Simulation summary

| formula | case | method | remark | result |
|---|---|---|---|---|
| Ru(CH3)(CO)* → Ru(CH3)* + CO* on Ru(0001) | - | RPBE//rev-vdW-DF2 | this method puts whole depositions too far uphill | reaction energy for separately adsorbed reactants and products -0.23 eV |
| step in which adsorbed CHC and adsorbed O react to give adsorbed C2 and adsorbed OH on Mo(321) | - | r2SCAN+rVV10//rev-vdW-DF2 | not checked against measurements | reaction energy for separately adsorbed reactants and products 0.55 eV |
| low-density amorphous SiO2 | reaction Si-O + HF → Si-F + H-O of one molecule with one Si-O bond, one bond selected for low E_TS, r = 1.61 Å, CN(attacked Si) = 4 O, CN(leaving O) = 2 Si, θ(Si–O–Si) = 125° | PBE0-D3(BJ) on r2SCAN+rVV10 geometries | the same calculation in r2SCAN+rVV10 missed its lab check on reaction energies; the glass is a bond-switching model | energy of reaction from the separated gas molecule and glass, negative when energetically favored -0.30 eV |